At the r2SCAN level, the 197Au nuclear gamma resonance (NGR) spectrum of Ca2PdAu6 (space group P-3m1) shows an Au Mössbauer ΔEQ of -2.25 mm/s, an electric field gradient (EFG) Vzz at gold nuclei of -20.2 ×10²¹ V/m² and a gold electric field gradient (EFG) asymmetry parameter of 0.58. At the r2SCAN level, the 197Au Mössbauer spectrum of MgAu4Zn3 (space group P4/mmm) shows an Au Mössbauer ΔEQ of 0.38 mm/s, an electric field gradient (EFG) Vzz at gold nuclei of 3.33 ×10²¹ V/m² and a gold electric field gradient (EFG) asymmetry parameter of 0.64. According to r2SCAN, the 193Ir nuclear gamma resonance (NGR) spectrum of YIr2O6 (space group P-31m) has an Ir Mössbauer ΔEQ of 0.85 mm/s, an electric field gradient (EFG) Vzz at iridium nuclei of 5.53 ×10²¹ V/m² and an iridium electric field gradient (EFG) asymmetry parameter of 0.00. According to r2SCAN, the 193Ir nuclear gamma resonance (NGR) spectrum of K2IrO4 (space group C2/m) has an Ir Mössbauer ΔEQ of 3.69 mm/s, an electric field gradient (EFG) Vzz at iridium nuclei of 23.8 ×10²¹ V/m² and an iridium electric field gradient (EFG) asymmetry parameter of 0.18. At the r2SCAN level, the 193Ir nuclear gamma resonance (NGR) spectrum of Pb2IrF8 (space group C2/m) shows an Ir Mössbauer ΔEQ of -6.27 mm/s, an electric field gradient (EFG) Vzz at iridium nuclei of -38.3 ×10²¹ V/m² and an iridium electric field gradient (EFG) asymmetry parameter of 0.62. According to r²SCAN+rVV10, the 193Ir nuclear gamma resonance (NGR) spectrum of MnIrTe4 (space group P2/m) has an Ir Mössbauer ΔEQ of 1.28 mm/s, an electric field gradient (EFG) Vzz at iridium nuclei of 7.24 ×10²¹ V/m² and an iridium electric field gradient (EFG) asymmetry parameter of 0.98. According to r2SCAN, the 197Au nuclear gamma resonance (NGR) spectrum of C1b MnAuSb has an Au Mössbauer ΔEQ of -0.05 mm/s, an electric field gradient (EFG) Vzz at gold nuclei of -0.47 ×10²¹ V/m² and a gold electric field gradient (EFG) asymmetry parameter of 0.36. According to r²SCAN+rVV10, the 197Au Mössbauer spectrum of Ba4IrAuI2 (space group P2/m) has an Au Mössbauer ΔEQ of 1.40 mm/s, an electric field gradient (EFG) Vzz at gold nuclei of 12.0 ×10²¹ V/m² and a gold electric field gradient (EFG) asymmetry parameter of 0.78. At the r2SCAN level, the 197Au nuclear gamma resonance (NGR) spectrum of SrCaAu (space group I4mm) shows an Au Mössbauer ΔEQ of -0.11 mm/s, an electric field gradient (EFG) Vzz at gold nuclei of -1.05 ×10²¹ V/m² and a gold electric field gradient (EFG) asymmetry parameter of 0.00. According to r²SCAN+rVV10, the 197Au nuclear gamma resonance (NGR) spectrum of Cs6Au2Br3Cl (space group C2/m) has an Au Mössbauer ΔEQ of 0.03 mm/s, an electric field gradient (EFG) Vzz at gold nuclei of 0.31 ×10²¹ V/m² and a gold electric field gradient (EFG) asymmetry parameter of 0.22. At the r2SCAN level, the 193Ir nuclear gamma resonance (NGR) spectrum of NbMoIrPt (space group Pmmm) shows an Ir Mössbauer ΔEQ of -0.93 mm/s, an electric field gradient (EFG) Vzz at iridium nuclei of -6.00 ×10²¹ V/m² and an iridium electric field gradient (EFG) asymmetry parameter of 0.20. At the r2SCAN level, the 197Au Mössbauer spectrum of Ca2Rh3AuSn4 (space group P-4m2) shows an Au Mössbauer ΔEQ of 1.24 mm/s, an electric field gradient (EFG) Vzz at gold nuclei of 11.7 ×10²¹ V/m² and a gold electric field gradient (EFG) asymmetry parameter of 0.00.